First-principles data

Compound, Symmetry, Case, Functional, Remark, Result
CuCo₂Zr₂, C2/c, -, PET-OMat-S (machine-learned potential), -, isotropic shear modulus μ (Hill approximation) 35.61 GPa; VRH-averaged elastic modulus E 98.41 GPa; Poisson's ratio (Voigt–Reuss–Hill average) 0.382; longitudinal sound speed in the polycrystalline material 4.882 km/s; polycrystalline shear wave velocity 2.134 km/s; elastic Debye temperature θD 288.0 K
Au₂Sr₂PAs, P-6m2, -, GAM, -, isotropic shear modulus μ (Hill approximation) 28.72 GPa; VRH-averaged elastic modulus E 72.24 GPa; C11 112.6 GPa; C12 44.89 GPa; C13 18.63 GPa; C33 75.31 GPa
ScLa₄SbSe₂, P2/m, on the lattice of La4BiSbSe2, SevenNet-l3i5 (machine-learned potential), -, isotropic shear modulus μ (Hill approximation) 15.28 GPa; VRH-averaged elastic modulus E 40.71 GPa; Poisson's ratio (Voigt–Reuss–Hill average) 0.333; longitudinal sound speed in the polycrystalline material 3.273 km/s; polycrystalline shear wave velocity 1.640 km/s; elastic Debye temperature θD 172.2 K
NpLi₄O₅, I4/m, -, SevenNet-0 (machine-learned potential), -, isotropic shear modulus μ (Hill approximation) 46.09 GPa; VRH-averaged elastic modulus E 116.5 GPa; C11 126.0 GPa; C12 52.63 GPa; C13 51.05 GPa; C33 189.5 GPa
Au₂Ni₅Sb, I4/mmm, on the lattice of Ni5Mn2Sb, MACE-MPA-0 (machine-learned potential), -, isotropic shear modulus μ (Hill approximation) 76.84 GPa; VRH-averaged elastic modulus E 211.1 GPa; C11 356.1 GPa; C12 255.6 GPa; C13 249.1 GPa; C33 300.4 GPa
Ti2V2C3, R-3m, -, PET-OMat-S (machine-learned potential), doubtful: the cell is unstable against strain in DFT, isotropic shear modulus μ (Hill approximation) 70.99 GPa; VRH-averaged elastic modulus E 189.9 GPa; C11 377.9 GPa; C12 108.1 GPa; C13 124.8 GPa; C33 288.3 GPa
indium arsenate, C222₁, -, SevenNet-l3i5+D3(BJ) (machine-learned potential), -, isotropic shear modulus μ (Hill approximation) 9.29 GPa; VRH-averaged elastic modulus E 24.21 GPa; Poisson's ratio (Voigt–Reuss–Hill average) 0.302; longitudinal sound speed in the polycrystalline material 2.663 km/s; polycrystalline shear wave velocity 1.417 km/s; elastic Debye temperature θD 190.4 K
Ru₃NbO₈, C2/m, -, SevenNet-l3i5 (machine-learned potential), -, isotropic shear modulus μ (Hill approximation) 64.56 GPa; VRH-averaged elastic modulus E 178.2 GPa; Poisson's ratio (Voigt–Reuss–Hill average) 0.380; longitudinal sound speed in the polycrystalline material 7.179 km/s; polycrystalline shear wave velocity 3.157 km/s; elastic Debye temperature θD 474.3 K
PdCaPO₆, P312, on the lattice of BaPdPO6, r²SCAN, -, isotropic shear modulus μ (Hill approximation) 27.13 GPa; VRH-averaged elastic modulus E 70.04 GPa; C11 201.2 GPa; C12 72.65 GPa; C13 -5.34 GPa; C33 72.79 GPa
PbSnCuSe3, P21/m, -, PET-OMat-S (machine-learned potential), -, isotropic shear modulus μ (Hill approximation) 16.48 GPa; VRH-averaged elastic modulus E 41.57 GPa; Poisson's ratio (Voigt–Reuss–Hill average) 0.261; longitudinal sound speed in the polycrystalline material 2.756 km/s; polycrystalline shear wave velocity 1.567 km/s; elastic Debye temperature θD 175.4 K
Pd₄La₂GeSb₃, P-4m2, -, SevenNet-0 (machine-learned potential), -, isotropic shear modulus μ (Hill approximation) 17.77 GPa; VRH-averaged elastic modulus E 50.29 GPa; C11 121.5 GPa; C12 79.69 GPa; C13 91.73 GPa; C33 117.5 GPa
Ti2Co6B, Fm-3m, -, MACE-MPA-0 (machine-learned potential), -, isotropic shear modulus μ (Hill approximation) 79.34 GPa; VRH-averaged elastic modulus E 207.7 GPa; C11 268.0 GPa; C12 137.4 GPa; C44 90.40 GPa; Poisson's ratio (Voigt–Reuss–Hill average) 0.309
TiCs₂Cl₄IBr, I4mm, -, MACE-MPA-0 (machine-learned potential), -, isotropic shear modulus μ (Hill approximation) 4.28 GPa; VRH-averaged elastic modulus E 10.38 GPa; C11 14.96 GPa; C12 4.98 GPa; C13 2.92 GPa; C33 7.07 GPa
IrMgCsCl₆, P312, -, SevenNet-l3i5+D3(BJ) (machine-learned potential), -, isotropic shear modulus μ (Hill approximation) 7.36 GPa; VRH-averaged elastic modulus E 20.02 GPa; C11 42.64 GPa; C12 18.72 GPa; C13 16.30 GPa; C33 30.68 GPa
CdMgRb₂F₆, Fm-3m, -, GGA-PBEsol, -, isotropic shear modulus μ (Hill approximation) 33.00 GPa; VRH-averaged elastic modulus E 84.97 GPa; C11 122.2 GPa; C12 38.88 GPa; C44 28.22 GPa
AuY₄AsSe₂, P2/m, -, SevenNet-l3i5 (machine-learned potential), -, isotropic shear modulus μ (Hill approximation) 25.35 GPa; VRH-averaged elastic modulus E 66.88 GPa; Poisson's ratio (Voigt–Reuss–Hill average) 0.319; longitudinal sound speed in the polycrystalline material 3.846 km/s; polycrystalline shear wave velocity 1.982 km/s; elastic Debye temperature θD 225.2 K
Sn₇Se₆Te, C2/m, -, PET-OMat-S (machine-learned potential), -, isotropic shear modulus μ (Hill approximation) 21.38 GPa; VRH-averaged elastic modulus E 55.06 GPa; Poisson's ratio (Voigt–Reuss–Hill average) 0.287; longitudinal sound speed in the polycrystalline material 3.466 km/s; polycrystalline shear wave velocity 1.893 km/s; elastic Debye temperature θD 205.8 K
PbCoRhTi, F-43m, -, SevenNet-0 (machine-learned potential), not the ground state, isotropic shear modulus μ (Hill approximation) 8.44 GPa; VRH-averaged elastic modulus E 24.89 GPa; C11 163.4 GPa; C12 157.7 GPa; C44 16.71 GPa; Poisson's ratio (Voigt–Reuss–Hill average) 0.474
Ag₂SrSiTe₄, I222, -, PET-MAD-S 1.6 (machine-learned potential), -, isotropic shear modulus μ (Hill approximation) 13.19 GPa; VRH-averaged elastic modulus E 34.85 GPa; Poisson's ratio (Voigt–Reuss–Hill average) 0.321; longitudinal sound speed in the polycrystalline material 2.958 km/s; polycrystalline shear wave velocity 1.518 km/s; elastic Debye temperature θD 162.0 K
CuAg₃F₈, R-3m, -, PET-MAD-S 1.6 (machine-learned potential), -, isotropic shear modulus μ (Hill approximation) 29.60 GPa; VRH-averaged elastic modulus E 80.74 GPa; C11 126.4 GPa; C12 78.59 GPa; C13 70.71 GPa; C33 215.8 GPa
Co₂Na₅S₄Br, I4mm, -, PET-OMat-S (machine-learned potential), -, isotropic shear modulus μ (Hill approximation) 13.81 GPa; VRH-averaged elastic modulus E 36.22 GPa; Poisson's ratio (Voigt–Reuss–Hill average) 0.312; longitudinal sound speed in the polycrystalline material 4.252 km/s; polycrystalline shear wave velocity 2.224 km/s; elastic Debye temperature θD 264.9 K
Co₅WNb₂, Imm2, -, MACE-MPA-0 (machine-learned potential), -, isotropic shear modulus μ (Hill approximation) 80.38 GPa; VRH-averaged elastic modulus E 214.6 GPa; Poisson's ratio (Voigt–Reuss–Hill average) 0.335; longitudinal sound speed in the polycrystalline material 5.530 km/s; polycrystalline shear wave velocity 2.755 km/s; elastic Debye temperature θD 391.2 K
FeOsCaP₂, I-4m2, -, MACE-MPA-0 (machine-learned potential), -, isotropic shear modulus μ (Hill approximation) 60.89 GPa; VRH-averaged elastic modulus E 148.1 GPa; C11 204.5 GPa; C12 59.74 GPa; C13 49.75 GPa; C33 102.5 GPa
InAu₂Ag, Cmc2₁, -, SevenNet-0 (machine-learned potential), doubtful: it relaxed to a cell whose proportions differ from the given one's by over 8%, isotropic shear modulus μ (Hill approximation) 6.56 GPa; VRH-averaged elastic modulus E 19.15 GPa; Poisson's ratio (Voigt–Reuss–Hill average) 0.459; longitudinal sound speed in the polycrystalline material 2.588 km/s; polycrystalline shear wave velocity 0.711 km/s; elastic Debye temperature θD 89.38 K